Computed values

ScCr4C4 (space group I4/m) by SevenNet-0 (machine-learned potential) → Hill shear modulus 59.26 GPa, polycrystalline Young's modulus (Hill) 157.5 GPa, C11 241.6 GPa, C12 103.7 GPa, C13 117.0 GPa, C33 222.4 GPa
FeNi4Cu3 (space group P4/mmm) by MACE-MPA-0 (machine-learned potential) → incompressibility 156 GPa
Zn2HgS3 (space group P1) by r2SCAN → effective mass of electrons 0.20 m_e
InSbS (space group C2/m) by rev-vdW-DF2 → Hill shear modulus 10.23 GPa, polycrystalline Young's modulus (Hill) 25.86 GPa, polycrystalline Poisson's ratio ν (Hill average) 0.265
NaAgO2 (space group Cmcm) by TPSS (remark: doubtful: it includes the strain energy of another functional's geometry) → formation enthalpy -0.63 eV atom⁻¹
B7As3Sb4 (space group R3) by PBEsol → formation enthalpy 0.23 eV atom⁻¹
Co4PdCu (space group P-6), uniaxially strained by -0.8% along [11-20] by PBEsol+SOC → average DOS within approximately ±0.2 eV of the Fermi level 0.960 states/eV per atom, maximum atom-resolved spin moment 1.717 μ_B, max. abs. orbital moment on a single atom 0.074 μ_B
FeNi7B4 (space group Cmm2), +3% shear, axes [001] and [010] by PBEsol → net magnetization 0.15 μB/atom
CsMnOsO6 (space group P312) by r2SCAN → lattice parameter a 5.094 Å, lattice parameter c 6.653 Å, density ρ 5.264 g/cm3, mean nearest-neighbour distance 2.017 Å
Ca2RuCu3O6 (space group C2/m) by optPBE-vdW → average DOS within approximately ±0.4 eV of the Fermi level 0.444 states/eV per atom, DOS spin polarization near EF 4.07 %, maximum atom-resolved spin moment 1.757 μ_B
Fr3RbBrCl3 (space group Amm2) by PBEsol → transverse elastic wave velocity in the polycrystal 1.175 km s⁻¹, Debye temperature (elastic) 111.8 K
Hf2Zr2NbS10 (space group P3m1), at 1.5 GPa by rev-vdW-DF2 → V/N 20.8 Å³ per atom